- C27H22N2O [P-1], pressure: 3 GPa: HSE06+D3(BJ) calculated VBM–CBM gap 2.48 eV
- Hf4MoSe5Te5 [P3m1]: HSE06 hybrid DFT calculated VBM–CBM gap 0.00 eV
- K2NaUCl6 [Fm-3m]: CAM-B3LYP calculated VBM–CBM gap 5.09 eV
- Ag3HfBr7 [Cm]: HSE06 hybrid DFT calculated VBM–CBM gap 3.55 eV
- ordered Al0.25Ga0.75P0.25Sb0.625As0.125 [Cm]: M06-SX calculated VBM–CBM gap 0.61 eV
- KIn3P2Te2 [P-4m2]: HSE06 hybrid DFT calculated VBM–CBM gap 1.13 eV
- Sn3Ge2Si7 [P3m1]: HSE06 hybrid DFT calculated VBM–CBM gap 0.73 eV
- Ti4N3O [Cmmm], lattice parameters set to Ti4C3O values: HSE12s calculated VBM–CBM gap 0.00 eV